crystal  case  method  remark  result
Zn and W co-doped wurtzite AlN (6.25% and 2.08% of cation sites, respectively)  σ = 0, monodomain, single SQS configuration, Al44Zn3WN48  DFT (PBEsol)  not checked against measurements  elastic tensor component C11 360 GPa; elastic tensor component C12 135 GPa; elastic tensor component C13 107 GPa; elastic tensor component C33 322 GPa; elastic tensor component C44 103 GPa
HfO2, polar orthorhombic Pca21 structure, O sublattice 1.56% vacant with no charge compensation  film orientation: (111), biaxial strain: 0%, cell: Hf32O63, single domain, long axis: 1, polarization direction (fluorite reference): 3  r2SCAN meta-GGA  not checked against measurements  elastic tensor component C11 390 GPa; elastic tensor component C22 411 GPa; elastic tensor component C33 397 GPa; elastic tensor component C23 131 GPa; elastic tensor component C13 112 GPa; elastic tensor component C12 150 GPa
Mg and Ti co-doped wurtzite Al0.67Sc0.33N (4.17% and 4.17% of cation sites, respectively)  σ = 0, monodomain, single SQS configuration, Al28Sc16Ti2Mg2N48  DFT (PBEsol)  not checked against measurements  elastic tensor component C11 285 GPa; elastic tensor component C12 149 GPa; elastic tensor component C13 133 GPa; elastic tensor component C33 161 GPa; elastic tensor component C44 96 GPa
polar Pca2₁ phase of ZrO2 with 3.12 cat.% La and Cl on 1.56% of anion sites  stress-free, one Zr31LaO63Cl SQS, monodomain, 1 = long axis, 3 = polarization direction with fluorite as the nonpolar reference  r2SCAN meta-GGA  not checked against measurements  elastic tensor component C11 325 GPa; elastic tensor component C22 362 GPa; elastic tensor component C33 360 GPa; elastic tensor component C23 120 GPa; elastic tensor component C13 91 GPa; elastic tensor component C12 126 GPa
Al-doped polar orthorhombic HfO2 (Pca2₁) with Al on 6.25% of cation sites and charge-compensating vacancies on 1.56% of O sites  (001) film with ε_xx = ε_yy = -3% in the film plane, one quasirandom Hf30Al2O63 supercell, monodomain, index 1 for the long axis, index 3 for the polarization direction relative to fluorite  r2SCAN+rVV10  not checked against measurements  elastic tensor component C11 453 GPa; elastic tensor component C22 427 GPa; elastic tensor component C33 462 GPa; elastic tensor component C23 171 GPa; elastic tensor component C13 139 GPa; elastic tensor component C12 220 GPa
Pca2₁ Hf0.5Zr0.5O2 with 6.25% Ti on the cation sites  (111) film with ε_xx = ε_yy = +1% in the film plane, one quasirandom Hf15Zr15Ti2O64 supercell, monodomain, index 1 for the long axis, index 3 for the polarization direction relative to fluorite  r2SCAN meta-GGA  not checked against measurements  elastic tensor component C11 258 GPa; elastic tensor component C22 374 GPa; elastic tensor component C33 374 GPa; elastic tensor component C23 112 GPa; elastic tensor component C13 60 GPa; elastic tensor component C12 89 GPa
Lu-doped polar orthorhombic HfO2 (Pca2₁) with Lu on 6.25% of cation sites and charge-compensating vacancies on 1.56% of O sites  stress-free, one Hf30Lu2O63 SQS, monodomain, 1 = long axis, 3 = polarization direction with fluorite as the nonpolar reference  DFT-LDA  not checked against measurements  elastic tensor component C11 412 GPa; elastic tensor component C22 403 GPa; elastic tensor component C33 396 GPa; elastic tensor component C23 138 GPa; elastic tensor component C13 135 GPa; elastic tensor component C12 169 GPa
Ga,Sc-codoped polar orthorhombic (Pca2_1) ZrO2 with Ga on 3.12% and Sc on 3.12% of the cation sites and compensating vacancies on 1.56% of the O sites  stress-free, one Zr30GaScO63 SQS, monodomain, 1 = long axis, 3 = polarization direction with fluorite as the nonpolar reference  DFT (PBEsol)  not checked against measurements  elastic tensor component C11 339 GPa; elastic tensor component C22 367 GPa; elastic tensor component C33 367 GPa; elastic tensor component C23 126 GPa; elastic tensor component C13 108 GPa; elastic tensor component C12 138 GPa